Within r2SCAN+rVV10, trigonal Ra5Nb4O15 in P-3m1 is found to have a volume of 15 Å³/atom.
Within DFT (r2SCAN), monoclinic Cu2HgGeTe2S2 in C2 is found to have a net moment of 0.0 μB/atom.
Within DFT (r2SCAN), cubic Ba2IrO6 in Fm-3m is found to have a shear modulus of 24 GPa and a Young's modulus of 63 GPa.
orthorhombic SmBiS3 in Pnma was studied in DD-RSH-CAM (remark: 4f levels left out), where its calculated band gap equals 2.4 eV.
Sc3IrO6 in R-3 was studied in DFT (r2SCAN), where its density equals 5.99 g/cm³, its energy above competing phases equals 74 meV/atom and its cohesive energy equals 6.66 eV/atom.
Within hybrid DFT (HSE06), triclinic PdHf14ZrO32 in P1 is found to have a calculated band gap of 3.3 eV.
Within DFT (r2SCAN), monoclinic NaCrO(AsO4) in C2/c is found to have a largest atomic moment of 1.71 μB, a magnetisation of 0.26 T, a size of the spin polarisation at Fermi level of 100 % and a lead of parallel spins over the best other order of 3 meV per magnetic atom.
Within r2SCAN+U, cubic ZnMnFe4O8 in F-43m is found to have a bulk modulus of 178 GPa.